r2SCAN+rVV10 gives bis(ethylcyclopentadienyl)ruthenium adsorbed on a full inhibitor layer of acetic acid (bound by AcOH + OH* → C2H3O2* + H2O; 6.7 per nm²) on a-HfO2 with a surface OH coverage of 6.7 per nm² (1.19 nm² surface unit cell) (remark: one patch of a glass that a learned potential made) a shortest distance from the molecule's H to an inhibitor's O of 2.37 Å, a height of the precursor's Ru above the undisturbed layer's top heavy atom of 1.7 Å and a net Bader charge of the adsorbed molecule of 0.02 e.